First-principles data

Crystal & Symmetry & Case & Method & Remark & Result \\
\hline
calcium telluride(20-23) slab & #194 & - & r2SCAN+rVV10 & - & E$_{surf}$ 0.68 J/m² \\
Ac3AlN & Pm-3m & - & r2SCAN & - & theoretical E$_{g}$ 0.00 eV \\
Be$_{61}$La$_{4}$Si$_{6}$ & #150 & - & r2SCAN & - & total magnetic moment per atom 0.00 μB/atom \\
Hf2Si3Se & Cmcm & - & r2SCAN & - & ρ 8.39 g/cm^3; signed distance to the hull of all other phases (positive above) 9 meV/atom; cohesive energy E$_{c}$ 5.73 eV atom⁻¹; density of states at the Fermi level 0.17 per eV per atom \\
GeSi7C8 & P3m1 & - & r2SCAN+rVV10 & - & ΔH$_{f}$ -0.23 eV atom⁻¹ \\
KPbOF & F-43m & - & vdW-DF-cx & - & total magnetic moment per atom 0.00 μB/atom \\
Nb$_{3}$Ni$_{17}$Sb$_{2}$Ta$_{2}$Tl & #123 & - & r2SCAN & - & shear modulus 46 GPa; modulus of elasticity in tension 121 GPa \\
C$_{4}$Hf$_{4}$NNb & #44 & - & r2SCAN & - & shear modulus 204 GPa; modulus of elasticity in tension 488 GPa \\
NaCa5GeAsO2 & Pmma & - & the study of doping limits (r2SCAN, against HSE06's band edges) & - & E$_{pin}$(p-type) − E$_{VBM}$ -0.08 eV; n-type doping limit (E$_{CBM}$ − E$_{F}$) 0.45 eV \\
CaHgSn2As2 & P-3m1 & - & r2SCAN+rVV10 & - & ρ 6.60 g/cm^3; cohesive energy E$_{c}$ 3.15 eV atom⁻¹; density of states at the Fermi level 0.23 per eV per atom \\
CsNdTe$_{2}$(0001) slab & #194 & - & r2SCAN+rVV10 & about 2.3 eV more on a face of like energy; 4f levels left out & semilocal IP 1.90 eV; semi-local DFT electron affinity (EA) 0.40 eV \\
La12Cu11MnO36 & P-1 & - & HSE06 & - & total magnetic moment per atom 0.07 μB/atom \\
As$_{2}$Mg$_{4}$Se & #227 & - & r2SCAN & - & shear modulus 28 GPa; modulus of elasticity in tension 71 GPa \\
MgBeSe2 & I-42d & As on Se's site & the study of a defect in DD-RSH-CAM (with r2SCAN's lattice and size correction) & - & depth of the defect donor level below the conduction band edge (DD-RSH-CAM functional) 2.91 eV; DD-RSH-CAM acceptor transition level of the defect relative to the valence band maximum 1.81 eV; DD-RSH-CAM energy separation between the deepest defect level and the nearer of the VBM and CBM 1.81 eV \\
Rb2Pt3SnTe6 & R-3m & - & vdW-DF-cx & - & mean atomic volume 31.3 A^3/atom \\
ordered WTe$_{0.5}$Se$_{1.5}$ & #187 & - & r2SCAN & - & ε$_{∞}$ (r2SCAN) 12.77 \\